According to r2SCAN, Sb substituting for B in Mg3BN3 (P4/mmm, no. 123) (1 in 8) has a lattice parameter a of 3.109 Å, a cell parameter along the c axis of 7.950 Å, an average distance from the dopant site to its 2 nearest neighbors of 1.968 Å and a relative variation of the volume per atom of 2.947 %.

According to PBEsol, the (11-20) facet of cesium iridium sulfide CsIrS2 (P63/mmc, no. 194) (7.5 Å film) has a surface formation energy of 0.71 J/m².

According to PBEsol, a neutral Na vacancy in Cs2NaMnH6 (P-3m1) (60-atom cell, from the pure elements) has a formation energy of 0.97 eV.

At the HSE06 level, Mg substituting for Zn in HfCuZn intermetallic (P31m, no. 157) (1 in 9) shows a density of states within about 0.4 eV of the Fermi energy of 0.473 states/eV per atom.

At the r2SCAN level, S substituting for As (site 4 of 6) in InAl4BAs6 (P3m1, no. 156) (1 in 24) (remark: doubtful) shows a substitutional energy of 0.22 eV.

At the r2SCAN level, a neutral Al vacancy (site 5 of 5) in Al5BN3As3 (P3m1) (48-atom cell) (remark: doubtful: the result may have an error that comes from the set-up or the analysis) shows an average outward breathing displacement of the defect's nearest neighbours of 0.177 Å.

At the r2SCAN level, La4NiPd3Zn2 intermetallic (Cm, no. 8) shows a ΔHf of -0.63 eV/atom.

At the HSE06 level, Ba2Pt6SiAs(11-20) (R-3m, no. 166) (13.4 Å film) (remark: doubtful: it includes the strain energy of another functional's geometry) shows a surface formation energy of 0.85 J/m².

At the HSE06 level, FeCo3 intermetallic (R-3m, no. 166) shows a computed energy gap of 0.00 eV.

At the PBEsol level, In substituting for Al in Sc2Al intermetallic (P63/mmc, no. 194) (8.33% In) shows a density of states within about 0.4 eV of the Fermi energy of 1.119 states/eV per atom.

According to PBEsol, the (11-20) surface of BaPt3 (R-3m) (9.1 Å film) has a surface formation energy of 1.38 J/m².

At the rMS-RPBEl level, Al substituting for Sn (site 2 of 3) in Sn3Ge4Se2Te5 (Cm) (1 in 9) (remark: doubtful: it includes the strain energy of another functional's geometry) shows a substitutional energy of 0.30 eV.

At the r2SCAN level, P substituting for As in Ca2ZnNAs (P4/mmm, no. 123) (12.5% P) shows a density of states within about 0.4 eV of the Fermi energy of 0.089 states/eV per atom.

At the HSE06 level, a neutral O interstitial in Mo4P3As5 (Cm) (36-atom cell, from the pure elements) (remark: doubtful: it includes the strain energy of another functional's geometry) shows a formation energy of -0.89 eV.

According to PBEsol, As substituting for Ge in rubidium cadmium germanide Rb2CdGe (Cmcm, no. 63) (1 in 8) has a computed HOMO-LUMO gap of 0.000 eV.

According to mBEEF, Ag substituting for Si (site 1 of 3) in Fe11Si5 (Pm-3m) (1 in 10) has a density of states within about 0.4 eV of the Fermi energy of 0.579 states/eV per atom, a spin polarization near EF of 27.93 %, a net μ_spin per cell of 27.17 μ_B and a highest spin magnetic moment among all atomic sites of 2.766 μ_B.

At the SCAN+rVV10 level, Bi substituting for Sn in Sn3PtS7Te (R3m, no. 160) (1 in 6) (remark: doubtful: it includes the strain energy of another functional's geometry) shows a substitutional energy of 1.32 eV.

At the r²SCAN+SOC level, the (110) facet of SrAg2Al2 intermetallic (P4/nmm, no. 129) (8.8 Å film) shows a density of states within about 0.2 eV of the Fermi energy of 0.502 states/eV per atom.

According to DSH, Al substituting for Ga in Ba2InGaO5 (Ima2) (1 in 4) has a computed largest energy gap near the Fermi level of 4.314 eV and a computed HOMO-LUMO gap of 4.314 eV.

At the TM level, the (001) facet of rubidium chromium chloride Rb2CrCl4 (I4/mmm, no. 139) (7.9 Å film) shows a computed energy gap of 0.00 eV.

According to HSE12s, the (11-20) surface of Nb3TiC2Ge2 (P3m1) (4.7 Å film) has a density of states within about 0.2 eV of the Fermi energy of 0.291 states/eV per atom.

At the r²SCAN+SOC level, the (0001) facet of V4Mo intermetallic (R-3m, no. 166) (17.4 Å film) shows a density of states within about 0.2 eV of the Fermi energy of 1.472 states/eV per atom.

According to HSE06, Rh5Ge3 (Pbam) (remark: doubtful: it includes the strain energy of another functional's geometry) has a ΔHf of -0.68 eV/atom.

According to PBEsol, CuAu3In8 intermetallic (P422, no. 89) has a ΔHf of -0.14 eV/atom.